DFT results

| crystal | space group | system | functional | remark | result |
|---|---|---|---|---|---|
| InPSeS3 | P1, No. 1 | - | r2SCAN+rVV10 and r2SCAN | - | Fröhlich polaron constant α of conduction electrons 1.70; polaronic binding energy of a conduction electron 46 meV; polaron-renormalized electron effective mass 1.6 m0; valence-band Fröhlich constant 1.41; hole polaron binding energy 38 meV; hole effective mass including the polaron correction 1.0 m0 |
| hafnium diphosphide | Pnma, No. 62 | p-type carriers | r2SCAN + SOC | The undoped crystal's own electrons and holes change the coefficient by 10 μV/K or more up to 10²¹ per cm³ at 300 K, up to 10²¹ at 600 K and up to 10²¹ at 900 K, and the second set's often at heavier doping and lower temperature too. Those values, of which some even have their sign reversed, hang on the overlap, and on giving electrons and holes the same relaxation time. r2SCAN can close a real gap. HSE06 gives these bands no gap | thermopower S with 1e+18 carriers/cm³ at room temperature 0 μV/K; thermopower S with 1e+19 carriers/cm³ at room temperature 0 μV/K; thermopower S with 1e+20 carriers/cm³ at room temperature 0 μV/K; thermopower S with 1e+21 carriers/cm³ at room temperature 1 μV/K |
| Tl3VS4 | I-43m | - | r2SCAN+rVV10 and r2SCAN | - | max. longitudinal piezo coefficient e 0.67 C/m2; magnitude of the piezoelectric charge constant under hydrostatic pressure 0.0 pC/N; highest longitudinal piezoelectric coefficient g 333 mV m/N; largest squared thickness coupling factor 6.9 %; maximum e31,f 1.18 C/m2; max. energy harvesting FoM 6.8 GPa |
| niobium oxide diiodide | C2, No. 5 | - | r2SCAN + SOC | The undoped crystal's own electrons and holes change the coefficient by 10 μV/K or more up to 10¹⁹ per cm³ at 900 K, and the second set's often at heavier doping and lower temperature too. Those values, of which some even have their sign reversed, hang on the gap, and on giving electrons and holes the same relaxation time. r2SCAN usually makes a gap too narrow. HSE06 gives these bands a gap of 1.61 eV | 600 K conductivity-to-relaxation-time ratio (undoped) 0.00072 ×10¹⁸ per Ω m s; 900 K conductivity-to-relaxation-time ratio (undoped) 0.033 ×10¹⁸ per Ω m s |
| 2H-tungsten diselenide | - | p-type carriers | HSE06 + SOC | - | thermopower S with 1e+18 carriers/cm³ at 600 K 614 μV/K; thermopower S with 1e+19 carriers/cm³ at 600 K 416 μV/K; thermopower S with 1e+20 carriers/cm³ at 600 K 226 μV/K; thermopower S with 1e+21 carriers/cm³ at 600 K 62 μV/K |
| Na2AuBi | Cmcm, No. 63 | p-type carriers | r2SCAN + SOC | The undoped crystal's own electrons and holes change the coefficient by 10 μV/K or more up to 10¹⁸ per cm³ at 300 K, up to 10¹⁹ at 600 K and up to 10²⁰ at 900 K, and the second set's often at heavier doping and lower temperature too. Those values hang on the gap, and on giving electrons and holes the same relaxation time. r2SCAN usually makes a gap too narrow. HSE06 gives these bands a gap of 0.39 eV | peak thermoelectric power factor per relaxation time at room temperature 17 ×10¹⁰ W/(m K² s); peak thermoelectric power factor per relaxation time at 600 K 40 ×10¹⁰ W/(m K² s); peak thermoelectric power factor per relaxation time at 900 K 61 ×10¹⁰ W/(m K² s) |
| La2NiSnO6 | P2_1/c, No. 14 | temperature: 300 K | r2SCAN+U | - | median phonon mean free path for heat conduction 56 nm; median speed of heat-carrying phonons 2.9 km s⁻¹; median lifetime of heat-carrying phonons 17 ps |
| chalcophanite (ZnMn3O7·3H2O) | - | - | r2SCAN+U+rVV10 | - | phonon contribution to the Helmholtz free energy (T = 50 K) 148 meV per atom; phonon contribution to the Helmholtz free energy (T = 100 K) 147 meV per atom; phonon contribution to the Helmholtz free energy (T = 200 K) 142 meV per atom; phonon contribution to the Helmholtz free energy (T = 298 K) 131 meV per atom; phonon contribution to the Helmholtz free energy (T = 600 K) 70 meV per atom; phonon contribution to the Helmholtz free energy (T = 1000 K) -58 meV per atom |
| ordered Hf0.5Ti0.5O2 | P2/c, No. 13 | temperature: 600 K | r2SCAN | - | lattice thermal conductivity 2.9 W/m·K; isotopically pure lattice thermal conductivity 2.9 W/m·K; lattice thermal conductivity at a grain size of 100 nm 2.6 W/m·K; lattice component of thermal diffusivity 0.81 mm²/s; constant-volume volumetric heat capacity ρc_v 3.62 MJ/(m³ K); heat-capacity-weighted anharmonic phonon linewidth as a percentage of frequency 6.1 |
| okayamalite (Ca2SiB2O7) | - | - | r2SCAN | signs depend on the cell's orientation | e14 component of the piezoelectric stress tensor 0.16 C/m2; e36 component of the piezoelectric stress tensor 0.15 C/m2 |
| Ba3ZnTiWO9 | P63mc | - | r2SCAN | - | powder SHG coefficient 1.10 pm/V; maximum SHG coefficient d for parallel pump and harmonic polarizations 1.94 pm/V; nonlinear optical Miller delta δM 0.029 pm/V |
| BaCaMgAsP | Cmc21 | - | HSE06 + SOC | - | Seebeck coefficient Sa of the undoped material at 600 K -891 μV/K; Seebeck coefficient Sa of the undoped material at 900 K -638 μV/K; Sb (undoped, 600 K) -456 μV/K; Sb (undoped, 900 K) -371 μV/K; undoped thermopower at 600 K with ∇T along c 640 μV/K; undoped thermopower at 900 K with ∇T along c 441 μV/K |
| chromium diboride | P6_3/mmc, No. 194 | - | r2SCAN | without LO-TO splitting | maximum zone-center phonon frequency (no LO-TO splitting) 1050 1/cm |
| TlCuHfS3 | Cmcm, No. 63 | - | r2SCAN | - | electronic part of the relative permittivity (εel) 8.72; ionic dielectric constant 26.8; RI 2.95; Δn 0.381; sub-bandgap reflectance 0.244; optical polarizability 22.1 Å³ per formula unit |
| BaAg2SiSe4 | I222, No. 23 | electrons in the conduction band | r2SCAN + SOC | The undoped crystal's own electrons and holes change the coefficient by 10 μV/K or more up to 10¹⁸ per cm³ at 900 K, and the second set's often at heavier doping and lower temperature too. Those values hang on the gap, and on giving electrons and holes the same relaxation time. r2SCAN usually makes a gap too narrow. HSE06 gives these bands a gap of 1.23 eV | thermopower S with 1e+18 carriers/cm³ at 900 K -455 μV/K; thermopower S with 1e+19 carriers/cm³ at 900 K -296 μV/K; thermopower S with 1e+20 carriers/cm³ at 900 K -149 μV/K |
| sapphire (aluminum oxide) | - | - | r2SCAN | - | Fröhlich polaron constant α of conduction electrons 1.62; polaronic binding energy of a conduction electron 177 meV; polaron-renormalized electron effective mass 0.54 m0; valence-band Fröhlich constant 5.34; average LO phonon energy 107 meV |
| half-Heusler LiGaSi | - | - | r2SCAN | without LO-TO splitting | maximum zone-center phonon frequency (no LO-TO splitting) 329 1/cm |
| CsP4N7 | Pnma, No. 62 | - | r2SCAN | - | formation enthalpy -0.62 eV per atom |
| Ba3GdRe2O9 | P6_3/mmc, No. 194 | - | r2SCAN | - | average on-site IFC (Ba) 72 N/m; average on-site IFC (Gd) 229 N/m; average on-site IFC (Re) 606 N/m; average on-site IFC (O) 150 N/m |
| AgAlSiS4 | I-4, No. 82 | - | r2SCAN | signs depend on the cell's orientation | e14 component of the piezoelectric stress tensor -0.16 C/m2; e15 component of the piezoelectric stress tensor -0.14 C/m2; e31 component of the piezoelectric stress tensor 0.02 C/m2; e36 component of the piezoelectric stress tensor -0.20 C/m2 |
| BaMgTe2O7 | Ama2, No. 40 | temperature: 600 K | r2SCAN | - | a-axis lattice thermal conductivity of a single 100 nm grain 2.9 W/m·K; grain-interior phonon thermal conductivity parallel to b at 100 nm grain size 0.86 W/m·K; lattice thermal conductivity κL of an individual 100 nm crystallite along the c axis 2.0 W/m·K |
| Cu(AsF6)F | Imma, No. 74 | - | r2SCAN and HSE06 | - | static dielectric constant ε0 4.6 |
| Ga4AlSb5 | R3m | - | r2SCAN+rVV10 and r2SCAN | - | highest thickness-shear piezoelectric coupling K² 0.6 %; maximum e31,f 0.19 C/m2; max. energy harvesting FoM 0.3 GPa |
| ZnIn2SnSb4 | I-42m, No. 121 | - | r2SCAN+rVV10 | - | root-mean-square displacement of Zn along one axis at 0 K 0.051 Å; root-mean-square displacement of In along one axis at 0 K 0.043 Å; root-mean-square displacement of Sn along one axis at 0 K 0.041 Å; root-mean-square displacement of Sb along one axis at 0 K 0.041 Å |